| compound | case | functional | remark | result |
|---|---|---|---|---|
| monoclinic hafnium oxide | vacancy–N defect pair (V_O–N_O), minimum-energy configuration at every charge state | DFT-HSE06 | not checked against measurements | change in defect formation energy at -1.5% volumetric strain under hydrostatic deformation, charge state -1, Fermi level at the VBM 23 meV; change in defect formation energy at +1.5% volumetric strain under hydrostatic deformation, charge state -1, Fermi level at the VBM -12 meV; strain-induced shift in formation energy under -2% in-plane biaxial strain on (001), q = -1, EF = E_VBM 95 meV; strain-induced shift in formation energy under +2% in-plane biaxial strain on (001), q = -1, EF = E_VBM -86 meV; ΔE^f (q = -1, EF = Ev, σ ∥ [100], ε = -1%) 53 meV; ΔE^f (q = -1, EF = Ev, σ ∥ [100], ε = +1%) -53 meV |
| diamond cubic silicon | Na–Al defect pair (Na_i–Al_Si), minimum-energy configuration at every charge state | DFT-HSE06 | - | hydrostatic strain-induced shift in formation energy for charge state q = 0 at ΔV/V = -1.5% 174 meV; hydrostatic strain-induced shift in formation energy for charge state q = 0 at ΔV/V = +1.5% -170 meV; change in defect formation energy at -2% biaxial strain in the (001) plane, most favorable orientation, charge state 0 298 meV; change in defect formation energy at +2% biaxial strain in the (001) plane, most favorable orientation, charge state 0 -280 meV; formation enthalpy change of the defect in charge state 0 with uniaxial loading along [110] to -1% strain, preferred orientation 64 meV; formation enthalpy change of the defect in charge state 0 with uniaxial loading along [110] to +1% strain, preferred orientation -71 meV |
| β-silicon carbide | B–B defect pair (B_Si–B_C), minimum-energy configuration at every charge state | DFT-HSE06 | not checked against measurements | change in defect formation energy at -1.5% volumetric strain under hydrostatic deformation, charge state -1, Fermi level at the VBM -28 meV; change in defect formation energy at +1.5% volumetric strain under hydrostatic deformation, charge state -1, Fermi level at the VBM 21 meV; formation energy relative to the unstrained crystal at -2% biaxial strain in the (001) plane, most stable orientation, defect charge -1, Fermi energy at the valence band edge -171 meV; formation energy relative to the unstrained crystal at +2% biaxial strain in the (001) plane, most stable orientation, defect charge -1, Fermi energy at the valence band edge -136 meV; E_form(ε = -1%) − E_form(ε = 0), uniaxial σ ∥ [110], q = -1, EF = EV, lowest-energy orientation -96 meV; E_form(ε = +1%) − E_form(ε = 0), uniaxial σ ∥ [110], q = -1, EF = EV, lowest-energy orientation -36 meV |